DFT results

With GGA-PBE, we obtain for the (110) facet of osbornite (TiN) (d$_{slab}$ = 4.5 Å) a mean distance to the closest neighbouring atom of 2.061 Å, a height difference between the highest and lowest nuclei in the film of 2.961 Å and a minimum nearest-neighbour distance of 2.014 Å.
Calculations on the (11-20) surface of NaFeO2 (R-3m) (7.1 Å film) with LDA (remark: doubtful) yield a mean distance to the closest neighbouring atom of 1.956 Å and a minimum nearest-neighbour distance of 1.821 Å.
With GGA-PBEsol, we obtain for a Ge$_{7}$C(11$\bar{2}$0) slab (P3m1) (d$_{slab}$ = 9.5 Å) a mean distance to the closest neighbouring atom of 2.270 Å, a height difference between the highest and lowest nuclei in the film of 8.658 Å and a minimum nearest-neighbour distance of 1.880 Å.
With GGA-PBEsol, we obtain for an ε-Cu$_{3}$Sn(100) slab (Pmmn) (d$_{slab}$ = 6.4 Å) a mean distance to the closest neighbouring atom of 2.603 Å, a height difference between the highest and lowest nuclei in the film of 4.734 Å and a minimum nearest-neighbour distance of 2.525 Å.